DFT results

Task: estimate the rigid-ion Morse (force field) result for ordered Mg₀.₇₅Zn₀.₂₅O (P4̄3m) (at a pressure of 16 GPa).
Answer: cell volume per atom 10.9 Å^3/atom

Q: What does MACE-MPA-0 (machine-learned potential) give for K2BaTa2O7 (I4/mmm) (at 8 GPa) (remark: without LO-TO splitting)?
A: The highest Γ-point phonon frequency is 837 cm⁻¹.